DFT (r2SCAN) run on AlN (space group P63mc), cleavage through a sheet of Cd on Al sites in the (10-10) plane, wurtzite structure, 1.62 Cd per nm² or 1 per 4 primitive cells of the plane, neutral cell, cut between atomic planes 1.79 Å apart, with Al and N outermost on both sides, with Cd on the relaxed surface after cleaving (remark: may depend on the slab's thickness; may be a surface state) finished: depth of the highest filled level below the vacuum level (of the face with Cd) = 5.25 eV
r2SCAN+rVV10 run on OH/H-terminated Ge(100)-(2×1) (one of each per dimer, all OH on the same side of the dimer row), O atom (in C9H21O3Ti; bonded to C and Ti; one of 3 alike) of the adsorbed product of the step O-H* + Ti(OiPr)4 → O-Ti(OiPr)3* + iPrOH, coverage = 0.78/nm2 (remark: the product may have lower forms) finished: bond length O-C = 1.42 Å, bond length O-Ti = 1.80 Å, height above the adsorbate-free surface's top heavy atom = 1.3 Å
hybrid DFT (HSE06) run on anatase TiO2 (space group I41/amd), Co on Ti's site, charge -2, spin 3/2, about C2 symmetry, nucleus: Ti with 6 O at 1.83 to 2.00 Å, 3.76 Å from the atom with the most spin, mean of 2 alike finished: net spin on the atom (in its Voronoi cell) = 0.015 electrons, net s spin on the atom (in its PAW sphere) = 0.001 electrons, net d spin on the atom (in its PAW sphere) = 0.016 electrons
ωB97M-V/SMD//B3LYP-D4 with no outer waters run on binding of C₂H₇NO to [Bi(C₂H₈NO)(OH)(H₂O)₅]³⁺ in water to give [Bi(C₂H₆NO)(C₂H₈NO)(H₂O)₄]³⁺ and 2 H₂O, ligand, in any protonation state: ethanolamine (remark: this method missed its lab check; the method's mean absolute error on like measurements is 9.3 log units) finished: log10 of the binding constant at 25 °C = 8.8, standard Gibbs energy of reaction at 25 °C = -50.2 kJ/mol
DFT (r2SCAN) run on amorphous Ga-Zn oxide (Ga:Zn = 2:1), O atom (bonded to 3 Ga; 2.74 Å from the defect) at an O vacancy holding one H (charge +1; as H on metal; the missing O was bonded to 3 Ga; nearest metals Ga at 1.8 Å, Ga at 1.9 Å, Ga at 2.8 Å, Ga at 3.5 Å and Ga at 3.7 Å) (remark: such values missed their lab check; a learned potential made the glass; includes a lasting rearrangement of the glass) finished: quadrupole coupling C_Q of ¹⁷O = 6.43 MHz, field-gradient asymmetry η = 0.14
r2SCAN on HSE06 geometries run on ordered Hf₀.₅Zr₀.₅O₂ (space group #7), Ta–Mg complex (Ta_{Hf}–Mg_{Hf}), polar orthorhombic phase, Hf and Zr in alternate (001) planes, charge 0, spin 1/2, about C1 symmetry, nucleus: O with 2 Hf at 2.02 to 2.21 Å and 1 Zr at 2.17 Å, 2.62 Å from the atom with the most spin (remark: in a test radical the isotropic part was over 25% off the all-electron value) finished: isotropic ¹⁷O hyperfine coupling a = -15.8 MHz, axial ¹⁷O hyperfine coupling b (A∥ = a + 2b) = -14.1 MHz
r2SCAN+rVV10 run on OH-terminated amorphous HfO₂ (6.7 OH nm⁻²), band of the bend of OH bonded to two Hf (the highest in wavenumber of 6 such; one mode per cell), slab model with a cell area of 1.2 nm² (remark: not checked against measurements; one small patch, and a learned potential made the glass) finished: infrared intensity (per cell, field normal to the surface) = 3.2 km/mol
HSE06 on r2SCAN+rVV10 geometries run on polar orthorhombic (Pca21) ZrO₂ with Lu on 6.25% of the cation sites and compensating vacancies on 1.56% of the O sites, coherent with the (001) plane of the polar phase at +2% biaxial strain, in its own most stable orientation, one SQS supercell (Zr₃₀Lu₂O₆₃) (remark: not checked against measurements) finished: highest filled level relative to the polar Pca21 film's (aligned at the anions) = -0.02 eV, lowest empty level relative to the polar Pca21 film's (aligned at the anions) = 0.04 eV
DFT (r2SCAN) run on N-decorated V_O near the interface between Al₂O₃ and In₀.₅Ga₀.₅As(110), a-Al₂O₃ region, distance d = 0.3 Å from interface 1, Al₂O₃ on the top In₀.₅Ga₀.₅As(110) face (remark: one site in one model; includes a wider rearrangement of the stack; not checked against measurements) finished: passivation reaction energy (negative if exothermic) exchanging atoms with N2 molecules (Fermi level at mid-gap of In0.5Ga0.5As) = -0.95 eV, passivation reaction energy (negative if exothermic) from NH3, releasing 3/2 H2 (Fermi level at mid-gap of In0.5Ga0.5As) = 0.04 eV
DD-r2SCAN run on diamond (C), substitutional Pd atom (Pd_{C}), total magnetization (μB): 0 for q = +2, 1 for q = +1 (remark: such values missed their lab check) finished: emission width at 0 K (electron capture at charge +2) = 0.23 eV, emission width at 0 K (hole capture at charge +1) = 0.23 eV
harmonic transition-state theory on rev-vdW-DF2 run on SiCl₄* → SiCl₃* + Cl* on Co/Si-terminated CoSi(100) with 0.6 iPr-dad per nm², 1.56 nm² cell, iPr-dad: 1,4-diisopropyl-1,4-diazabutadiene (remark: this method missed its lab check on clean surfaces' barriers; any barrier to entering the layer is left out; DFT didn't follow the whole path; may be too fast, as any rise to the separated fragments isn't counted) finished: log10 of the reaction probability per collision from the gas (300 °C, if the layer doesn't block it) = -0.4
DLPNO-CCSD(T)/CBS//B3LYP-D4 plus ωB97M-V/SMD solvation run on aqueous reaction with reactants Br₂ and Se(GeH₃)(GeH₂OH) and products SeBr(GeH₃) and GeH₂Br(OH), undissociated species, c = 1 mol/L, pure H2O as implicit solvent only (remark: checked against only a few measurements) finished: Gibbs energy of reaction at 25 °C = -98.6 kJ/mol